DFT results

Mg-for-Ti substitution in amorphous TiB2, site average by PBEsol on r2SCAN geometries (remark: not checked against measurements; a learned potential made the glass; sites were chosen for an easy hop of the host's atom) => binding energy to a neighbouring Ti vacancy (positive if they attract) 0.14 eV